Simulation summary

At the HISS level, the (100) AuBr$_{6}$Cs$_{2}$Mn surface (I4/mmm, No. 139) (film 7.7 angstroms in thickness) shows a calculated E$_{g}$ of 2.1 eV.
At the HISS+SOC level, the (100) Bi$_{2}$HgSn$_{2}$ surface (P4/mbm, No. 127) (film 12.9 angstroms in thickness) shows a calculated E$_{g}$ of 0.0 eV.
According to optB88-vdW, the (100) surface of Zr2Rh2In (P4/mbm) (3.7 Å film) has a calculated E$_{g}$ of 0.0 eV.
According to DFT-HSE06, potassium silver trifluoride (Pnma, No. 62) has a calculated E$_{g}$ of 0.0 eV.
At the PBEsol+DMFT level, Al$_{4}$Ir$_{3}$Rh (I4/mmm, No. 139) shows a calculated E$_{g}$ of 0.0 eV.
According to HISS, the (110) AgLaZn$_{2}$ surface (Fm$\bar{3}$m, No. 225) (film 12.1 angstroms in thickness) has a calculated E$_{g}$ of 0.0 eV.
At the r²SCAN+D3(BJ)-ATM+SOC level, the (11$\bar{2}$0) Al$_{2}$PSb surface (R3m, No. 160) (film 10.3 angstroms in thickness) shows a calculated E$_{g}$ of 0.7 eV.
According to DFT-HSE06, the (100) AsCa$_{2}$NZn surface (P2$_{1}$/m, No. 11) (film 19.0 angstroms in thickness) has a calculated E$_{g}$ of 1.2 eV.
At the DFT-HSE06 level, PdSmZn (P$\bar{6}$2m, No. 189) shows a calculated E$_{g}$ of 0.0 eV.
At the HISS level, the (11$\bar{2}$0) Au$_{2}$Nb surface (P6/mmm, No. 191) (film 9.2 angstroms in thickness) shows a calculated E$_{g}$ of 0.0 eV.
At the DFT-HSE06 level, the (001) InNi$_{4}$Sn$_{6}$ surface (I$\bar{4}$2m, No. 121) (film 9.4 angstroms in thickness) shows a calculated E$_{g}$ of 0.0 eV.
At the TASK level, the (0001) diyttrium triselenide surface (R$\bar{3}$c, No. 167) (film 9.6 angstroms in thickness) shows a calculated E$_{g}$ of 3.3 eV.